Calculations on the gas-phase dissociative electron attachment e⁻ + InMe(O2CH) → InMe⁻ + O2CH with ωB97M-V//ωB97X-D3(BJ) (remark: not checked against measurements) yield a thermochemical threshold energy at 0 K of 2.93 eV.
Calculations on the gas-phase dissociative ionization e⁻ + SiH2(NMe2) → SiH2 + NMe2⁺ + 2 e⁻ with ωB97M-V//ωB97X-D3(BJ) (remark: not checked against measurements; a ground state's spin is unsure; the ion is taken intact, though it has a lower isomer) yield a thermochemical threshold energy at 0 K of 11.68 eV.
With PBE0-D3(BJ)//ωB97X-D3(BJ), we obtain for the gas-phase ion-pair formation e⁻ + SiHMeCl → SiMeCl⁺ + H⁻ + e⁻ (remark: not checked against measurements) a thermochemical threshold energy at 0 K of 10.32 eV.
Calculations on the gas-phase ion-pair formation e⁻ + GaMe2Cl → GaMe2⁺ + Cl⁻ + e⁻ with PBE0-D3(BJ)//ωB97X-D3(BJ) (remark: not checked against measurements) yield a thermochemical threshold energy at 0 K of 7.05 eV.
With CCSD(T)//ωB97X-D3(BJ), we obtain for dissociative ionization of gas-phase MoCl<sub>2</sub>Br by electron impact to give MoClBr⁺ + Cl + 2e⁻ (remark: not checked against measurements) a thermochemical threshold energy at 0 K of 12.43 eV.
Calculations on electron-impact ion-pair formation from gas-phase TeO(OH)<sub>2</sub> yielding TeO(OH)⁺ and OH⁻ with B2GP-PLYP-D3(BJ)//ωB97X-D3(BJ) (remark: not checked against measurements) yield a thermochemical threshold energy at 0 K of 10.00 eV.
Calculations on dissociative electron attachment to gas-phase SiBrI yielding SiI⁻ + Br with CCSD(T)//ωB97X-D3(BJ) (remark: not checked against measurements) yield a thermochemical threshold energy at 0 K of 2.02 eV.
With ωB97M-V//ωB97X-D3(BJ), we obtain for the gas-phase ion-pair formation e⁻ + GeCl2(NHMe2) → GeCl(NHMe2)⁺ + Cl⁻ + e⁻ (remark: not checked against measurements) a thermochemical threshold energy at 0 K of 6.62 eV.
Calculations on the gas-phase dissociative ionization e⁻ + SiCl3(OtBu) → SiCl3 + OtBu⁺ (rearranged) + 2 e⁻ with PBE0-D3(BJ)//ωB97X-D3(BJ) (remark: not checked against measurements) yield a thermochemical threshold energy at 0 K of 10.72 eV.
Calculations on the gas-phase dissociative ionization e⁻ + TiF4(NMe3) → TiF4⁺ + NMe3 + 2 e⁻ with ωB97M-V//ωB97X-D3(BJ) (remark: not checked against measurements) yield a thermochemical threshold energy at 0 K of 15.34 eV.
With r2SCAN-D4//ωB97X-D3(BJ), we obtain for the gas-phase ion-pair formation e⁻ + EtOH → CH3CHOH⁺ + H⁻ + e⁻ (parent molecule: ethanol) (remark: not checked against measurements) a thermochemical threshold energy at 0 K of 9.88 eV.
Calculations on the gas-phase dissociative electron attachment e⁻ + Hguan → (CH3)2CHNHC(N(CH3)2)NC(CH3)2 + H⁻ (parent molecule: N,N'-diisopropyl-N'',N''-dimethylguanidine) with ωB97M-V//ωB97X-D3(BJ) (remark: not checked against measurements) yield a thermochemical threshold energy at 0 K of 3.00 eV.